DFT results

formula	system	functional	remark	log10 of the rate constant of the reaction from the adsorbed state in s⁻¹ (250 °C)
amorphous SiO2 surface bearing 4.1 OH groups per nm²	reaction [C7H18NO2Si]* + Ru(tmm)(CO)3 → [C7H18NO2Si]Ru(tmm)(CO)2* + CO (Ru(tmm)(CO)3 = tricarbonyl(trimethylenemethane)ruthenium) at a full inhibitor layer of (3-aminopropyl)triethoxysilane (bound by APTES + H* → SiC7H18NO2* + C2H6O; 1.4 per nm²), less one molecule per cell,, 1.45 nm² cell, gas at 10 Pa	transition-state theory on rev-vdW-DF2//r2SCAN+rVV10	not checked against measurements; an unconfirmed saddle; one patch of a glass that a learned potential made; the slab has a lower form; with estimated vibrations	-10.1
a-Si3N4 slab terminated by NH2 (4.3 nm⁻²) and NH (4.3 nm⁻²)	reaction RuO4 → RuO4* (in which the surface's Si-N bond parts) at a full inhibitor layer of benzenethiol (bound by PhSH + NH2* → C6H5S* + NH3; 3.4 per nm²), 1.16 nm² cell, gas at 10 Pa	transition-state theory on rev-vdW-DF2//r2SCAN+rVV10	not checked against measurements; from a constrained structure, not a true saddle; its edge-sharing tetrahedra may be unusually reactive; one patch of a glass that a learned potential made; the slab has a lower form; with estimated vibrations	-17.4